Calculated properties

| Crystal | Space group | Case | Method | Remark | Result |
|---|---|---|---|---|---|
| β-Si$_{3}$N$_{4}$(0001) with NH$_{2}$ and NH coverages of 6.0 and 6.0 nm⁻² | - | band of the antisymmetric Mo-F stretch of F bonded to Mo (mixed with the motion of the slab's own bonds; 2 modes per cell) at the reacting site after the step N-H* + MoF6 → N-MoF5* + HF, 1.5 nm² surface cell | r2SCAN+rVV10 | not checked against measurements; other bonds also changed, which the equation doesn't show; the product may have lower forms; less sure, as it couples to atoms that were held | per-cell infrared absorption intensity for light polarized normal to the surface 24 km/mol |
| cubic Rh | #225 | (111) cleavage with Cu replacing Rh atoms at the fracture plane, Γ_Cu = 4.0 nm⁻² (1 per 4 primitive 2D cells), cell charge q = 0, cleaved between atomic planes spaced by 2.19 Å | PBEsol on rescaled r2SCAN geometries | not checked against measurements; may be of another magnetic state | relaxed cleavage energy (sum over both faces) 4.68 J m-2 |
| N diffusion along the coincidence interface of W(001) with TiN(001) | - | matched at 8:9 surface cells, rotated by 45°, TiN strained by -0.2% and -0.2% | RPBE | the same calculation in r2SCAN missed its lab check; an idealized interface; metastable, as the host can rebuild around the defect | total activation energy for diffusion along [010] 2.23 eV; total activation energy for diffusion along [$\bar{1}$00] 2.23 eV; minimum activation energy over directions, referenced to bulk diffusion 1.56 eV; lowest grain-boundary diffusion activation energy relative to bulk, including the segregation energy -1.59 eV |
| monoclinic HfO$_{2}$ | - | C–Nb complex ($\mathrm{C_{O}}$–$\mathrm{Nb_{Hf}}$), charge +2, spin 1/2, on the O site with 3 Hf at a mean 2.08 Å, about C1 symmetry, nucleus: Nb with 6 O at 1.99 to 2.19 Å and 1 C at 2.02 Å, part of the defect, 2.02 Å from the atom with the most spin | r2SCAN on HSE06 geometries | not checked against measurements | nuclear quadrupole coupling constant for niobium-93 119 MHz |
| monoclinic Ga$_{2}$O$_{3}$ | - | Al–Ti complex ($\mathrm{Al_{Ga}}$–$\mathrm{Ti_{Ga}}$), charge 0, spin 1/2, on the Ga site with 6 O at a mean 2.00 Å and the Ga site with 6 O at a mean 2.00 Å, about C1 symmetry, nucleus: O with 2 Ga at 1.82 to 1.93 Å and 1 Ti at 2.01 Å, 2.01 Å from the atom with the most spin | HSE | - | ¹⁷O hyperfine coupling (A$_{xx}$ + A$_{yy}$ + A$_{zz}$)/3 5.24 MHz; electron–nuclear dipolar coupling constant T for ¹⁷O (A∥ = A$_{iso}$ + 2T) -2.17 MHz; N↑ − N↓ in the atom's Voronoi cell 0.019 electrons; local s-channel spin population (PAW-sphere projection) -0.001 electrons; p-projected spin magnetization within the atom's PAW sphere -0.003 electrons |
| ZrBr* → Zr* + Br* elementary step on the (110) facet of ZrAl$_{3}$ in the D0₂₃ structure (Al termination) | - | - | rev-vdW-DF2 | - | Zr–Br distance in the transition state, breaking bond 3.70 Å; ν‡ (magnitude of the imaginary frequency, fixed slab) 42 cm-1; net Bader charge on the adsorbate in the activated complex -0.11 e; zero-point energy contribution to the forward activation barrier -0.01 eV |
| quartz (SiO$_{2}$) | #154 | B–N complex ($\mathrm{B_{Si}}$–$\mathrm{N_{O}}$), energetically preferred configuration in each charge state | r²SCAN | the supercell may bias an open shell's anisotropy; not checked against measurements | sensitivity of the defect formation energy to biaxial tensile strain in the (001) plane, charge state +1, electron chemical potential at the VBM 179 meV/%; minimum ∂E$_{form}$/∂ε over orientations, uniaxial tension along [100] with lateral relaxation, charge state +1, Fermi level at E$_{v}$ 25 meV/%; max ∂E$_{form}$/∂ε for [100] uniaxial stress, tension positive, maximum taken over orientations, charge state q = +1, ε$_{F}$ = VBM 173 meV/% |
| In-substituted cubic ZnS (F-43m) ([In] = 4.0×10²⁰ cm⁻³, 1.56% of Zn sites) | - | neutral dopants in a periodic supercell, undoped r2SCAN lattice parameters, without SOC | TASK on r2SCAN geometries | not checked against measurements; one dopant per cell can't show mixed charge states | number of free charge carriers in the host bands per impurity atom 0.00 |
| SiH$_{2}$I$_{2}$* → SiH$_{2}$I* + I* on Cl-precovered Ni/Si-terminated NiSi(111) (6.9 Cl/nm²) | - | supercell area of 1.16 nm² | optB88-vdW//rev-vdW-DF2 | the same calculation in rev-vdW-DF2 missed its lab check on clean surfaces' barriers; it may split as it lands; the barrier may be too low, as DFT didn't follow the whole path | energy barrier for the surface reaction from the adsorbed initial state 1.41 eV |
| cubic Ir | #225 | substitutional Mn-Mn pair on Ir sites, 108-site supercell, 3.82 Å apart on lattice sites 3.85 Å apart, 4 shared host neighbours, parallel moments | PBEsol on rescaled r2SCAN geometries | the same calculation in r2SCAN missed its lab check on indium's pairs in Cu and Ag | E$_{bind}$ (> 0 attractive, < 0 repulsive) -0.033 eV |
| Si(111), with one OH on each top Si atom | - | ordered monolayer of the silanetriol C10H7F17O3Si (O-H* + R-Si(OH)3 → O-Si(OH)2R* + H2O, R = 1H,1H,2H,2H-perfluorodecyl), 2.23 molecules per square nanometre, with 2 in the computational cell | optB88-vdW on rev-vdW-DF2 geometries | this kind of calculation missed its lab check; such changes were mostly too negative; the silanes aren't cross-linked | work function change upon coating (vacuum level shift, no band bending) 0.55 eV |
| rutile SnO2 | P42/mnm | Sc on Sn's site, charge 0, spin 1/2, about Cs symmetry, nucleus: Sc with 6 O at 2.02 to 2.26 Å, part of the defect, 2.26 Å from the atom with the most spin | PBEsol on HSE06 geometries | transition-metal guests' couplings missed their lab check | ⁴⁵Sc isotropic hfc constant -6.41 MHz; axial ⁴⁵Sc HFC parameter b (A$_{∥}$ = A$_{iso}$ + 2b) 0.15 MHz |
| monoclinic BiSbTe$_{3}$ | #10 | Hf-for-Sb substitution, ordered phase of the alloy, optimal growth conditions for incorporation, chemical potentials of -2.5 eV (Hf) and 0 eV (Sb) relative to their elemental references | r2SCAN+rVV10 with HSE06 band edges + a hydrogenic model with r2SCAN's band mass | an unsure finite-size correction; not checked against measurements | energy of formation for net charge 0 with the electron chemical potential at the VBM 0.80 eV |
| bulk GaN (P63mc) in which tin occupies 2.78% of the nitrogen positions (impurity density 1.2×10²¹ cm⁻³) | - | neutral dopants in a periodic supercell, undoped r2SCAN lattice parameters, without SOC | HSE06 on r2SCAN geometries | not checked against measurements | rms hole–impurity matrix element times supercell volume at momentum transfer 0.61 Å⁻¹, 0.17 eV from the band edge 62 eV Å³ |
| an O vacancy with added 2 H near the interface of SiO2 on the polar faces of GaN | - | 2.5 Å into the amorphous SiO2 from interface 1, the Ga face, (0001), of GaN against SiO2 | r²SCAN | one site in one model; the defect moves or rebonds away from this site; the passivant doesn't stay bonded at the defect; not checked against measurements | binding energy (positive if bound) relative to 2 separate atoms of interstitial H 3.9 Å into the amorphous SiO2 (Fermi level at the VBM of GaN) -1.96 eV |
| otherwise H-passivated (110) surface of Ge | - | band of the Ge-H stretch of GeH bonded to three Ge (one mode per cell) beside the reacting site before the step SiH4(g) → SiH3* + H* (at two bonded surface atoms (bare Ge and bare Ge)), 1.4 nm² surface cell | GGA-PBEsol | - | bond length averaged over the stretching bonds 1.558 Å |